First-principles data

Q: What does r²SCAN give for PdSi12As6 (R-3)?
A: The shear modulus is 30 GPa and the Young's modulus is 78.3 GPa.

Q: What does r²SCAN give for LiPrO2 (P2_1/c)?
A: The bulk modulus is 113 GPa.

Task: estimate the HSE06+D3 result for CuAsTe2 (Pnma).
Answer: theoretical band gap 0.87 eV

Task: estimate the r²SCAN result for KSnSb (P6_3mc) (temperature: 600, carriers: electrons, doping: 19).
Answer: ratio of the best axis's peak power factor with electrons at 600 K by AMSET to the worst axis's at that doping 2.3, peak figure of merit with electrons at 600 K for an assumed lattice 1.37, electrons' deformation potential 2.1 eV and electronic permittivity, as AMSET was given it 9.8

Task: estimate the Boltzmann equation in PET-MAD, on a structure that the potential relaxed and DFT didn't result for Pt2GeP2S (Pm) (temperature: 300).
Answer: share of the lattice thermal conductivity that is tunnelling between modes at 300 K by the Boltzmann equation in a learned potential 0.16 %, share of the heat-carrying phonons' scattering that is by four-phonon collisions at 300 K by the Boltzmann equation in a learned potential 3.3 %, free path beyond which half of the heat is carried at 300 K by the Boltzmann equation in a learned potential 175.6 nm, lattice thermal conductivity along a at 300 K by the Boltzmann equation in a learned potential 31.02 W/(m K), lattice thermal conductivity along b at 300 K by the Boltzmann equation in a learned potential 40.93 W/(m K) and lattice thermal conductivity along c at 300 K by the Boltzmann equation in a learned potential 32.40 W/(m K)

Q: What does HSE06 give for Ga3B17N18 (Amm2) (wavelength: 589)?
A: The refractive index at 589 nm on HSE06's bands is 1.69 and the birefringence at 589 nm on HSE06's bands is 0.277.

Task: estimate the r²SCAN result for MgPdSn (Pnma).
Answer: formation energy -0.52 eV per atom

Q: What does Meep, on r2SCAN with the gap of HSE06 give for GdScO3 (Pnma)?
A: The wire-grid extinction ratio at 193 nm is 5.4 dB and the wire-grid transmittance at 193 nm is 55 %.

Q: What does r²SCAN give for Rh2B (Pnnm)?
A: The shear modulus is 68 GPa and the Young's modulus is 188 GPa.

Q: What does HSE06 give for ordered Na0.5Li0.5Ca2SbO (P4/mmm)?
A: The complexity factor of the electrons in HSE06 is 1.2, the electron mass in HSE06, in the lightest direction is 0.11 mₑ, the electron mass in HSE06, in the heaviest direction is 0.40 mₑ, the least vertical distance from the electrons' band to the next, near its edge, in HSE06 is 1.25 eV, the assured complexity factor of the electrons in HSE06 is 1.2 and the assured density-of-states mass of the electrons in HSE06 is 0.24 mₑ.

Task: estimate the DD-r2SCANH with spin-orbit coupling result for LiAuGe2Cl6 (R-3).
Answer: theoretical band gap 6.24 eV

Q: What does r2SCAN+rVV10 give for Ba2AuP (Fm-3m) (temperature: 300)?
A: The lattice thermal conductivity in its best direction at 300 K by the Boltzmann equation in r2SCAN is 1.27 W/(m K), the mean lattice thermal conductivity with one isotope of each element at 300 K by the Boltzmann equation in r2SCAN is 1.28 W/(m K), the share of the heat-carrying phonons' scattering that is by four-phonon collisions at 300 K by the Boltzmann equation in r2SCAN is 14.7 %, the free path beyond which half of the heat is carried at 300 K by the Boltzmann equation in r2SCAN is 5.3 nm, the lattice thermal conductivity along a at 300 K by the Boltzmann equation in r2SCAN is 1.27 W/(m K) and the lattice thermal conductivity along b at 300 K by the Boltzmann equation in r2SCAN is 1.27 W/(m K).

Q: What does r²SCAN give for LaSi3O2 (P-3m1)?
A: The density is 3.95 g/cm³, the energy above competing phases is 67 meV/atom and the cohesive energy is 5.86 eV/atom.

Q: What does r2SCANh, of the electrons alone, at long wavelengths give for TaBO4 (I41/amd)?
A: The birefringence is 0.012 and the refractive index is 2.136.

Q: What does r2SCAN+rVV10 give for PtHgZn (I4mm)?
A: The formation energy is -0.17 eV per atom.

Q: What does r2SCAN+rVV10 give for RbTlGa2Te3 (C2/m)?
A: The theoretical band gap is 1.14 eV.